Task: estimate the evGW0@r²SCAN result for NaLi3B2F10 (C2/m) (biaxially strained by +0.5% in the (001) plane).
Answer: computed band gap 12.6 eV

Task: estimate the TPSSh result for Ga2AlBAs4 (P3m1).
Answer: computed band gap 0.5 eV

Task: estimate the HSE result for InSnCu4 (F-43m) (on the lattice of InNbCu4).
Answer: computed band gap 0.0 eV

Task: estimate the HSE result for Heusler InLaAg2.
Answer: computed band gap 0.0 eV